DFT results

According to DFT-PBE, NiCu2In (space group F-43m) (on the lattice of NiCu2Al) has a net magnetic moment μ of 0.00 μ_B/atom. At the DFT-PBEsol level, HfZrV2N4 (space group Cmmm) (remark: not the ground state) shows a net magnetic moment μ of 0.23 μ_B/atom. According to DFT-r2SCAN, VZr2N3 (space group I4/mmm) (remark: not the ground state) has a net magnetic moment μ of 0.38 μ_B/atom. According to DFT-PBE, Al₃NiCoRh (space group P4mm) has a net magnetic moment μ of 0.09 μ_B/atom. At the DFT-PBE level, Al₄NiCo₃ (space group Im3̄m) shows a net magnetic moment μ of 0.00 μ_B/atom. According to DFT-PBEsol, Cu₂RhPt (space group I4̄m2) has a net magnetic moment μ of 0.09 μ_B/atom. At the DFT-r2SCAN level, VC₂ (space group P6/mmm) (cell parameters taken from VB₂) shows a net magnetic moment μ of 0.29 μ_B/atom. According to DFT-PBE, Co₂RuMo (space group P4/mmm) (cell parameters taken from TaRuCo₂) has a net magnetic moment μ of 0.00 μ_B/atom. At the DFT-PBEsol level, ScV (space group Pm3̄m) (remark: not the ground state) shows a net magnetic moment μ of 1.66 μ_B/atom. According to DFT-PBEsol, CuK₂Br₄ (space group P4/mmm) (cell parameters taken from K₂PdBr₄) (remark: doubtful) has a net magnetic moment μ of 0.09 μ_B/atom. At the DFT-PBE level, TiCl₂ (space group Fm3̄m) shows a net magnetic moment μ of 0.67 μ_B/atom. According to DFT-PBEsol, AlCu₂Mo (space group F4̄3m) has a net magnetic moment μ of 0.26 μ_B/atom. At the DFT-r2SCAN level, B2 GaCo (space group Pm3̄m) (cell parameters taken from CoAl) shows a net magnetic moment μ of 0.16 μ_B/atom. According to DFT-PBEsol, Ir₂GeSi (space group Fm3̄m) (remark: doubtful) has a net magnetic moment μ of 0.08 μ_B/atom. According to DFT-PBEsol, MgNiBi (space group F-43m) (on the lattice of MgNiSb) has a net magnetic moment μ of 0.00 μ_B/atom. According to revPBE+SOC, β-NiZn (space group Pm-3m) (on the lattice of NiAl) has a net magnetic moment μ of 0.00 μ_B/atom.